{"compound": "reaction Rh(acac)(cod)* → Rh(cod)* + acac* on Rh(211) precovered with 5.6 Al per nm²", "system": "1.78 nm² cell, acac: acetylacetonate, cod: 1,5-cyclooctadiene", "method": "optB88-vdW//rev-vdW-DF2", "remark": "the same calculation in rev-vdW-DF2 missed its lab check on clean surfaces' barriers; the clean surface was searched harder than the layer; no saddle was found on the path", "change in peak energy of the proposed reaction pathway from the clean surface, both referenced to the gas phase [eV]": -0.16}